| crystal | space group | system | theory | remark | result |
|---|---|---|---|---|---|
| α-alumina | R$\bar{3}$c | Te$_\text{O}$ defect, net spin 1 μB at charge +1 and 0 μB at charge 0 | HSE06 | - | trap level E$_{t}$ − E$_{v}$ (+1/0) 3.69 eV; trap depth E$_{c}$ − E$_{t}$ (+1/0) 4.43 eV |
| tetragonal SrTiO3 | I4/mcm | Al on Ti's site, net spin 1 μB at charge 0 and 0 μB at charge -1 | DD-r2SCAN | one charge is never the lowest (negative U); depends on the cell's size; the host itself traps this carrier about as well; may include a distortion of the host itself | trap level E$_{t}$ − E$_{v}$ (0/-1) 0.55 eV; trap depth E$_{c}$ − E$_{t}$ (0/-1) 3.20 eV |
| hafnon (hafnium silicate) | - | Ni$_\text{i}$ defect | G0W0 from r2SCAN + r2SCAN relaxation energies | a lower state may be missing; less sure for a partly filled d or f shell; the host's gap may be too narrow; not converged with the cell's size; not checked against measurements | trap level E$_{t}$ − E$_{v}$ (+1/0) 5.18 eV; trap level E$_{t}$ − E$_{v}$ (0/-2) 6.53 eV |
| diamond cubic silicon | - | Ge$_\text{Si}$-Au$_\text{Si}$ pair, net spin 2 μB at charge +1 and 3 μB at charge 0 | DD-r2SCAN | the spin is unsure | trap level E$_{t}$ − E$_{v}$ (+1/0) 0.22 eV; trap depth E$_{c}$ − E$_{t}$ (+1/0) 0.93 eV |
| Al$_{7}$BN$_{8}$ | Cm | Li$_\text{B}$ defect, an ordered alloy | DD-RSH-CAM | - | trap level E$_{t}$ − E$_{v}$ (-1/-2) 2.01 eV; trap depth E$_{c}$ − E$_{t}$ (-1/-2) 3.88 eV |
| hexagonal lanthanum oxide | - | vanadium substituting for La, net spin 3 μB at charge -1 and 4 μB at charge -2, in a metastable form at charge -2 | HSE06 | the host itself traps this carrier about as well | trap level E$_{t}$ − E$_{v}$ (-1/-2) 4.91 eV; trap depth E$_{c}$ − E$_{t}$ (-1/-2) 0.33 eV |
| wurtzite gallium nitride | P6$_{3}$mc | V$_\text{Ga}$-Sc$_\text{Ga}$ pair, in its lowest form at each charge | r²SCAN | not checked against measurements | trap level E$_{t}$ − E$_{v}$ (-1/-2) 1.37 eV; pressure dependence of the (-1/-2) level above E$_{V}$, d(E$_{T}$ − E$_{V}$)/dP 3 meV/GPa; pressure coefficient of E$_{C}$ − ε(-1/-2) 32 meV/GPa |
| ζ-niobium pentoxide | - | Ar$_\text{i}$ defect | DD-RSH-CAM | a lower state may be missing; the carriers may be the host's own; the guest may have taken a host atom's site; this method missed its lab check | trap level E$_{t}$ − E$_{v}$ (+4/+3) 1.04 eV; trap depth E$_{c}$ − E$_{t}$ (+4/+3) 3.78 eV; trap level E$_{t}$ − E$_{v}$ (+3/0) 2.50 eV; trap depth E$_{c}$ − E$_{t}$ (+3/0) 2.32 eV |
| cristobalite-like germanium diselenide | I$\bar{4}$2d | B$_\text{Se}$ defect | DD-RSH-CAM | a charge may not be stable | trap level E$_{t}$ − E$_{v}$ (-1/-2) 2.27 eV; trap depth E$_{c}$ − E$_{t}$ (-1/-2) 0.59 eV; trap level E$_{t}$ − E$_{v}$ (-2/-3) 2.33 eV; trap depth E$_{c}$ − E$_{t}$ (-2/-3) 0.52 eV |
| rhombohedral yttrium oxyfluoride | R$\bar{3}$m | Ir$_\text{Y}$ defect | DD-RSH-CAM | spin-orbit coupling matters here, and is left out; less sure for a partly filled d or f shell; the carriers may be the host's own; a charge may not be stable; the host's gap may be too wide | trap level E$_{t}$ − E$_{v}$ (+4/+3) 0.76 eV; trap depth E$_{c}$ − E$_{t}$ (+4/+3) 7.77 eV; trap level E$_{t}$ − E$_{v}$ (+3/+2) 1.81 eV; trap depth E$_{c}$ − E$_{t}$ (+3/+2) 6.71 eV |
| B1 magnesium oxide | - | Co$_\text{Mg}$ defect, net spin 3 μB at charge 0 and 2 μB at charge -1 | HISS | this method missed its lab check | trap level E$_{t}$ − E$_{v}$ (0/-1) 5.71 eV; trap depth E$_{c}$ − E$_{t}$ (0/-1) 2.10 eV |
| 4H-SiC | P63mc | S on C's site next to a vacancy of C, in its lowest form at each charge | r²SCAN | its two charges lie on unlike sites or axes; not checked against measurements | trap level E$_{t}$ − E$_{v}$ (+1/0) 1.33 eV; pressure dependence of the (+1/0) level above E$_{V}$, d(E$_{T}$ − E$_{V}$)/dP 5 meV/GPa; pressure coefficient of E$_{C}$ − ε(+1/0) -3 meV/GPa |
| ordered Mg$_{0.5}$Zn$_{0.5}$Se | P$\bar{4}$m2 | Ar$_\text{i}$ defect, an ordered alloy | DD-RSH-CAM | the carriers may be the host's own; a lower state may be missing; this method missed its lab check | trap level E$_{t}$ − E$_{v}$ (+2/0) 1.09 eV; trap depth E$_{c}$ − E$_{t}$ (+2/0) 2.66 eV |
| cubic indium oxide | - | O$_\text{i}$-H$_\text{i}$ pair, net spin 1 μB at charge 0 and 0 μB at charge -1 | HISS | one charge is never the lowest (negative U); this method missed its lab check | trap level E$_{t}$ − E$_{v}$ (0/-1) 2.08 eV; trap depth E$_{c}$ − E$_{t}$ (0/-1) 1.47 eV |
| zinc-blende cadmium telluride | F$\bar{4}$3m | Rh$_\text{Cd}$ defect | r2SCAN+rVV10 with HSE06 band edges | spin-orbit coupling matters here, and is left out; less sure for a partly filled d or f shell | trap level E$_{t}$ − E$_{v}$ (+1/0) 0.29 eV; trap depth E$_{c}$ − E$_{t}$ (+1/0) 1.28 eV; trap level E$_{t}$ − E$_{v}$ (0/-1) 1.29 eV; trap depth E$_{c}$ − E$_{t}$ (0/-1) 0.28 eV |
| Ta_W in free-standing monolayer 2H-WS$_{2}$ under 2% biaxial compressive strain | - | - | dielectric-dependent range-separated hybrid r2SCAN | depends on the cell's size; such values missed their lab check | trap level E$_{t}$ − E$_{v}$ (0/-1) 0.92 eV; trap depth E$_{c}$ − E$_{t}$ (0/-1) 2.21 eV; (0/-1) transition level referenced to vacuum -5.44 eV |